{"formula": "full-Heusler Co2ZrGa", "sg": "Fm-3m, cubic", "xc": "r²SCAN", "total magnetic moment per atom [μ_B/atom]": 0.00}
{"formula": "AgVO3", "sg": "R32, rhombohedral", "xc": "GGA-PBE", "total magnetic moment per atom [μ_B/atom]": 0.00}
{"formula": "GeHCl2F", "sg": "P21/c, monoclinic", "xc": "r²SCAN+D4", "total magnetic moment per atom [μ_B/atom]": 0.00}
{"formula": "Sr4As2O", "sg": "I4/mmm, tetragonal", "xc": "HSE", "total magnetic moment per atom [μ_B/atom]": 0.00}
{"formula": "LiNiPt2O6", "sg": "C2/m, monoclinic", "xc": "r²SCAN+U", "remark": "the magnetic order is undecided", "total magnetic moment per atom [μ_B/atom]": 0.00}
{"formula": "CrVO4-type TiPO4", "sg": "Cmcm, orthorhombic", "xc": "HSE", "total magnetic moment per atom [μ_B/atom]": 0.00}
{"formula": "La2MnH7", "sg": "R-3m, rhombohedral", "xc": "r²SCAN", "total magnetic moment per atom [μ_B/atom]": 0.00}
{"formula": "Cs4NiO2Br3", "sg": "C2/m, monoclinic", "xc": "r²SCAN+U", "total magnetic moment per atom [μ_B/atom]": 0.00}
{"formula": "VReCl6", "sg": "P312, trigonal", "xc": "r²SCAN+U", "total magnetic moment per atom [μ_B/atom]": 0.00}
{"formula": "Heusler ScNi2Sn", "xc": "GGA-PBE", "total magnetic moment per atom [μ_B/atom]": 0.00}
{"formula": "LiMgSn", "sg": "P-6m2, hexagonal", "xc": "GGA-PBE", "total magnetic moment per atom [μ_B/atom]": 0.00}
{"formula": "Zn2VO4", "sg": "Imma", "xc": "GGA-PBE", "total magnetic moment per atom [μ_B/atom]": 0.00}
{"formula": "Ag2BCl5", "sg": "P-1, triclinic", "xc": "r²SCAN", "total magnetic moment per atom [μ_B/atom]": 0.00}
{"formula": "K3VBr5", "sg": "P63/mcm, hexagonal", "xc": "r²SCAN+U", "total magnetic moment per atom [μ_B/atom]": 0.00}
{"formula": "ZrTcP", "sg": "Pnma, orthorhombic", "xc": "r²SCAN", "total magnetic moment per atom [μ_B/atom]": 0.00}
{"formula": "LuCo2PH", "sg": "Cmcm, orthorhombic", "xc": "r²SCAN", "total magnetic moment per atom [μ_B/atom]": 0.00}
{"formula": "K2Cd3Te4", "sg": "P42/nnm, tetragonal", "xc": "r²SCAN+rVV10", "total magnetic moment per atom [μ_B/atom]": 0.00}
{"formula": "Eu3Ga2F8", "sg": "I4/mmm, tetragonal", "xc": "r²SCAN+rVV10", "remark": "the magnetic order is undecided", "total magnetic moment per atom [μ_B/atom]": 1.54}
{"formula": "Ba5H8Cl2", "sg": "R3m, rhombohedral", "xc": "r²SCAN+rVV10", "total magnetic moment per atom [μ_B/atom]": 0.00}
{"formula": "GdNiSi3", "sg": "Cmmm, orthorhombic", "xc": "GGA-PBE", "total magnetic moment per atom [μ_B/atom]": 0.00}
{"formula": "BaPb2NiO6", "sg": "P-31m", "xc": "GGA-PBE", "total magnetic moment per atom [μ_B/atom]": 0.00}
{"formula": "Gd3Mg8Bi8", "sg": "R-3m", "xc": "r²SCAN+rVV10", "total magnetic moment per atom [μ_B/atom]": 0.37}
{"formula": "ZnI2", "sg": "P63mc, hexagonal", "xc": "r²SCAN+D4", "total magnetic moment per atom [μ_B/atom]": 0.00}
{"formula": "Rb2V2HCl5", "sg": "Amm2, orthorhombic", "xc": "r²SCAN+U+rVV10", "total magnetic moment per atom [μ_B/atom]": 0.00}